- monoclinic ordered CdS0.1Se0.9 (Cm), +1.5% shear, axes [010] and [100]: HSE06@PBE computed lowest direct band-gap energy E_dir 1.397 eV
- monoclinic CdSn2GeO4 (Cm): HSE06@PBE computed lowest direct band-gap energy E_dir 1.318 eV